With rev-vdW-DF2, we obtain for TiSnSe2Te2 [Pm] a density of states N(E) averaged over approximately EF ± 0.4 eV of 0.508 states/eV per atom. Calculations on a sheet of WMoTe2S2 with PBE yield a formation energy per atom of -0.50 eV/atom. Calculations on a bismuth substitutional on antimony (BiSb) in SbAs4 [C2/m] (1 out of 6) with PBE yield a density of states N(E) averaged over approximately EF ± 0.4 eV of 0.157 states/eV per atom. Calculations on MgCO3 [Pnma] with HSE06 yield a computed band gap of 6.62 eV. With PBE+D3(BJ), we obtain for a sulfur substitutional on chlorine (SCl) in Ti2N2ClBr [R3m] (1 out of 4) a unit cell dimension a of 3.388 Å, a length of lattice vector c of 27.43 Å, a mean distance between the dopant and its 6 nearest neighbours of 2.684 Å and a relative variation of the volume per atom of -1.010 %. With PW91, we obtain for the (110) surface of tetragonal WSi2 [I4/mmm] (6.9 Å film) an E_vac − EF of 4.37 eV. In the lab, WSi2 (I4/mmm) shows a work function of 4.7 eV (approximate mid-value of reported values). With PBEsol, we obtain for intermetallic Mo3Al [Immm] a unit cell dimension a of 3.151 Å, a unit-cell parameter b of 4.378 Å, a length of lattice vector c of 8.761 Å, a ρ of 8.653 g cm⁻³, a mean NN distance of 2.641 Å and a separation of the closest pair of atoms of 2.622 Å. As measured, Mo3Al (Pm-3n) has a density of 8.619 g/cm³ (X-ray). Calculations on a gold substitutional on platinum (AuPt) (site 2 of 8) in ordered PtGe0.5Si0.5 [Pm] (1 out of 16) with PBEsol yield a unit cell dimension a of 5.722 Å, a unit-cell parameter b of 3.643 Å, a length of lattice vector c of 12.03 Å, a mean distance between the dopant and its 10 nearest neighbours of 2.731 Å and a relative variation of the volume per atom of 0.796 %. With PBEsol, we obtain for a gallium substitutional on silicon (GaSi) (4-fold site) in cobalt nickel silicide CoNiSi4 [R-3m] (1 out of 16) a unit cell dimension a of 3.783 Å, a length of lattice vector c of 18.55 Å, a mean distance between the dopant and its 4 nearest neighbours of 2.368 Å and a relative variation of the volume per atom of 0.896 %. Calculations on the scandium indium aluminum nitride Sc2InAl2N5 [C2/m] with PBEsol yield a separation of the closest pair of atoms of 2.047 Å. With PBEsol, we obtain for the (010) face of Si2GeN4 [P21/m] (5.9 Å slab) a VBM depth below vacuum of 6.23 eV. With r2SCAN, we obtain for antifluorite Li2S an orientationally averaged electronic relative permittivity εr,∞ of 3.630.